Computed values

Co₂Ni₃Al₃ (Amm2, no. 38), P = 7.5 GPa | GGA-PBEsol | N(E) within ~0.2 eV of E_F 0.670 states/eV per atom | spin polarization P close to the Fermi level -49.88 % | highest spin moment of any atom 0.681 μB
Pt2NiAl3 (P-4m2), at 16 GPa | DFT-LDA | N(E) within ~0.2 eV of E_F 0.462 states/eV per atom
Hf₂V₃Rh (R3̄m, no. 166), (0001) plane strained biaxially by -1% | r2SCAN+SOC | N(E) within ~0.2 eV of E_F 0.617 states/eV per atom | strain energy per atom 2.636 meV atom⁻¹ | mean in-plane stress σ_∥ (positive = tensile) -2.509 GPa
Al3Te2Se2 (C2/m), on the lattice of Sc3Te2Se2 | r2SCAN+rVV10 | N(E) within ~0.2 eV of E_F 0.227 states/eV per atom